Simulation summary

Within r2SCAN meta-GGA, Sr2Pd4AgSb3 (P-4m2) is found to have a N(EF) of 0.44 per eV per atom.
CuRhYZr (F4̄3m) was studied in r2SCAN meta-GGA, where its N(EF) equals 0.73 per eV per atom.
ε-Ag₃Sn was studied in r2SCAN meta-GGA, where its N(EF) equals 0.26 per eV per atom.
Within r2SCAN meta-GGA, Au₂Sn₂Sr (I4/mmm) is found to have a N(EF) of 0.33 per eV per atom.